Simulation summary

Hf₂Ti₂C₃N in R3m, no. 160 / DFT (PBE) / mean density of states in a window of roughly ±0.4 eV centred on EF 0.194 states/eV per atom
CdGeN2, (11-20) film, about 8 Å thick (on the ordered crystal's own axes), with Pb for the outermost Cd / HSEsol / conduction band minimum below the vacuum level 4.0 eV
AlGa₂BNP₃ in Pm, no. 6 / hybrid DFT (HSE06) (remark: doubtful: it includes the strain energy of another functional's geometry) / mixing energy relative to Ga₃BNP₃ and Al₃BNP₃ in the Amm2 structure 9.910 meV per atom
alpha-trisilicon tetranitride in P31c, no. 159, Bi_Si (site 2 of 2), 1 of 12 replaced / HSEsol (remark: doubtful) / total magnetic moment per cell 0.000 μ_B / highest spin magnetic moment among all atomic sites 0.000 μ_B
Bi₂S₂Se in P2/m, no. 10 / MACE-MPA-0+D3(BJ) (machine-learned potential) / Voigt–Reuss–Hill shear modulus 17.63 GPa / E_Hill 45.87 GPa / maximum zone-centre phonon frequency ω_max of the modelled cell 258.4 cm^-1
w-boron nitride in P6₃mc, no. 186, Al_B, 1 of 24 replaced / MACE-MPA-0 (machine-learned potential) / substitution energy 2.6 eV
Cu₆In₃Al₂GaO₁₂ in P3̄1m, no. 162 / DFT (PBE) / average electron effective mass 0.49 m_e
antifluorite disodium telluride, (110) face, d_slab = 10.4 Å / HSE06@PBE / computed band gap Eg 2.8 eV
ZrTiSi₄ in F222, no. 22, (110) face, d_slab = 8.6 Å / DFT (PBEsol) / mean density of states in a window of roughly ±0.2 eV centred on EF 0.636 states/eV per atom
Li₄Cu₂AgAl in R3̄m, no. 166 / DFT (PBE) (remark: doubtful: it includes the strain energy of another functional's geometry) / ΔHf -0.1 eV/atom
InGaAlN3 in Cm, (010) surface, 14.7 Å film / DFT (PBEsol) / conduction band minimum below the vacuum level 4.1 eV
AlVC2 in P63mc / PET-OMat-S (machine-learned potential) / wavenumber of the lowest-lying optical phonon at the Brillouin zone centre (negative if imaginary) 121.3 cm^-1
MnP-type nickel monogermanide, (010) face, d_slab = 6.9 Å / RPBE / mean density of states in a window of roughly ±0.2 eV centred on EF 0.521 states/eV per atom
BiSbTe₃ in P2₁/m, no. 11, 2D slab, 1 monolayer / PBE0@PBE / ionization energy 5.6 eV
HfSnS₂Te₂ in P3m1, no. 156, Ga_Sn, -0.5% biaxial strain in the (0001) plane, 1/4 doping / DFT-LDA (remark: doubtful: it includes the strain energy of another functional's geometry) / substitution energy -0.2 eV
TiMo₂Si₆ in C222, no. 21, (001) face, d_slab = 6.5 Å / DFT (PBEsol) / mean density of states in a window of roughly ±0.2 eV centred on EF 0.564 states/eV per atom